{"compound": "β-ZrF4(100) with one additional formula unit of ZrF4", "system": "added Zr atom (originally bonded to 6 F) carrying 2 Me2amd (the surface has 2 F fewer; Me2amd = N,N'-dimethylacetamidinate), lateral cell area of 1.54 nm²", "method": "r²SCAN+rVV10", "Zr Bader charge [e]": 2.69, "Q_Bader(ligands, total) [e]": -0.98, "outward relaxation of the Zr atom [Å]": 0.20, "shortest Zr-surface bond distance, d_min [Å]": 2.15, "number of remaining Zr–surface bonds": 4}